shorted metal-ferroelectric-metal structure of Pca2_1 Hf0.5Zr0.5O2(001) with B-terminated ZrB2(0001) as top and bottom electrodes, idealized single-domain stack with sharp interfaces, ordered alloy film of 8 cation planes, its in-plane lattice imposed on ZrB2 (AlB2 prototype), polarization taken as the change from cubic fluorite by PBEsol on r2SCAN+rVV10 geometries (remark: the same calculation in HSE06 missed its lab check) -> electron SBH at the interface on the head side of the polarization vector 2.34 eV, p-type Schottky barrier with polarisation pointing towards the interface 1.74 eV
ferroelectric o-phase (Pca21) ZrO2 (001) layer between two grounded Mo (110) contacts, 8 cation planes thick, bcc Mo strained to fit the film, abrupt single-domain model, polarization counted from cubic fluorite, with 1 O added for each outermost cation at its top interface, polarized away from the top interface by TASK on r2SCAN+rVV10 geometries (remark: the same calculation in HSE06 missed its lab check) -> electron barrier Φe at the interface with negative bound polarization charge 2.07 eV, electron SBH at the interface on the head side of the polarization vector 1.67 eV, depth of the valence-band maximum below the electrode Fermi level (P away from the interface) 3.04 eV, p-type Schottky barrier with polarisation pointing towards the interface 3.44 eV
(0001)-oriented wurtzite Al0.67Sc0.33N between short-circuited titanium-terminated TiN(111) electrodes, 8 cation planes thick, ordered alloy with zigzag chains of the rarer cation, rock-salt TiN strained to fit the film, single domain, with 1/3 F added for each outermost cation at its top interface, polarized away from the top interface by TASK on r2SCAN+rVV10 geometries (remark: the same calculation in HSE06 missed its lab check; the electrode is strained by up to 5.6%; an interface reacted; a band edge is near the Fermi level in r2SCAN+rVV10, so carriers may spill into the film) -> electron barrier Φe at the interface with negative bound polarization charge 0.60 eV, electron SBH at the interface on the head side of the polarization vector 2.12 eV, depth of the valence-band maximum below the electrode Fermi level (P away from the interface) 3.34 eV, p-type Schottky barrier with polarisation pointing towards the interface 1.82 eV
shorted TiN/PbZr0.5Ti0.5O3/TiN ferroelectric capacitor (tetragonal P4mm film, all layers (001)-oriented), 16 cation planes thick, ending in (Zr,Ti)O2 below and PbO above, ordered alloy, rock-salt TiN strained to fit the film, abrupt single-domain model, polarized away from the top interface by RPBE on r2SCAN+rVV10 geometries (remark: the same calculation in HSE06 missed its lab check; the electrode is strained by up to 5.5%; sensitive to spin; carriers spilled into the film in r2SCAN+rVV10, so barriers and fields reflect a pinned band edge, not the interface; electrons in the film probably pin an interface's barrier) -> electron barrier Φe at the interface with negative bound polarization charge 0.05 eV, electron SBH at the interface on the head side of the polarization vector -0.27 eV, depth of the valence-band maximum below the electrode Fermi level (P away from the interface) 2.44 eV, p-type Schottky barrier with polarisation pointing towards the interface 2.76 eV